Q: What does DFT-PBE give for Al2SbBi (Pm, No. 6) (Pm configuration, 56% heteroatomic pairs) (remark: doubtful: it includes the strain energy of another functional's geometry)?
A: The energy relative to the Pm ordering with 44% unlike pairs is -1.278 meV atom⁻¹.

Q: What does PBEsol+D3 give for AlInN2 (Pm, No. 6) (Pm configuration, 56% heteroatomic pairs) (remark: doubtful: it includes the strain energy of another functional's geometry)?
A: The energy relative to the Pm ordering with 44% unlike pairs is 20.66 meV atom⁻¹.